La6Mg23Sb (Fm-3m) / r²SCAN / bulk modulus B0: 40 GPa
CsSrVF6 (Imma) / HSE06 / theoretical E_gap: 3.84 eV